Calculated properties

Compound, Theory, Remark, Result
body-centered tetragonal In(110)/tetragonal Ti5Te4(110) junction, r2SCAN+rVV10, -, W_sep 0.656 J/m2; shortest interatomic distance across the interface 2.97 Å; Φ(In) − Φ(Ti5Te4) 0.225 eV
fcc Au(110)/cubic MnO(100) junction, r2SCAN+rVV10, this method failed a lab check: work of separation, W_sep 1.28 J/m2
tetragonal GeO2(100)/anti-bixbyite Mg3P2(110) junction, r2SCAN+rVV10, -, W_sep 1.62 J/m2; shortest interatomic distance across the interface 1.90 Å; dipole-induced potential shift at the interface 1.06 eV
fcc Ag(111)/AlB2-type YSi2(10-11) junction, r2SCAN+rVV10, -, W_sep 1.66 J/m2; shortest interatomic distance across the interface 2.46 Å; Φ(Ag) − Φ(YSi2) 0.486 eV
film of Co(0001) on CaZrO3(001) (orthorhombic perovskite type), r2SCAN+rVV10, this method failed a lab check: a work of adhesion's change between two substrates, W_sep 1.41 J/m2; adhesion work (no more than twice the surface energy of the metal) 1.41 J/m2; Young's contact angle 117 °
orthorhombic Ag2O3(010)/cubic CdSe(110) junction, r2SCAN+rVV10, -, W_sep 2.28 J/m2; shortest interatomic distance across the interface 1.65 Å; dipole-induced potential shift at the interface 0.449 eV
hexagonal SrP(10-10)/cubic Ge(100) junction, r2SCAN+rVV10, -, W_sep 1.67 J/m2; shortest interatomic distance across the interface 2.36 Å; dipole-induced potential shift at the interface -1.92 eV
tetragonal CuGaS2(110)/monoclinic Lu2WO6(001) junction, r2SCAN+rVV10, -, W_sep 1.31 J/m2; shortest interatomic distance across the interface 1.82 Å; dipole-induced potential shift at the interface 0.930 eV
rhombohedral Bi2Te3(0001)/monoclinic AlNbO4(20-1) junction, r2SCAN+rVV10, -, W_sep 0.252 J/m2; shortest interatomic distance across the interface 3.07 Å; dipole-induced potential shift at the interface -0.502 eV
"orthorhombic LaYO3(001)/tetragonal GeO2(110) junction, fit 2", r2SCAN+rVV10, -, W_sep 2.71 J/m2; shortest interatomic distance across the interface 1.84 Å; dipole-induced potential shift at the interface -3.70 eV
"bcc Li(110)/cubic HfN(100) junction, fit 2", r2SCAN+rVV10, -, W_sep 1.57 J/m2; shortest interatomic distance across the interface 1.98 Å; Φ(Li) − Φ(HfN) 1.12 eV
"Fm-3m MgO(100) on R-3m KYS2(0001), fit 2", r2SCAN+rVV10, -, W_sep 0.163 J/m2; shortest interatomic distance across the interface 3.52 Å; dipole-induced potential shift at the interface 0.104 eV
P4/mmm MnIr(112) on Pmmn CuTe(001), r2SCAN+rVV10, -, W_sep 1.56 J/m2; shortest interatomic distance across the interface 2.65 Å; Φ(MnIr) − Φ(CuTe) -0.360 eV
"F-43m AlAs(111)A on F-43m InP(111)B, fit 3", r2SCAN+rVV10, -, W_sep 2.61 J/m2; shortest interatomic distance across the interface 2.36 Å; dipole-induced potential shift at the interface -0.436 eV
rhombohedral NaHoS2(0001)/trigonal MgBr2(0001) junction, r2SCAN+rVV10, -, W_sep 0.250 J/m2; shortest interatomic distance across the interface 3.17 Å; dipole-induced potential shift at the interface -0.222 eV
tetragonal MoO2(100)/cubic CdTe(110) junction, r2SCAN+rVV10, this method failed a lab check: work of separation, W_sep 0.165 J/m2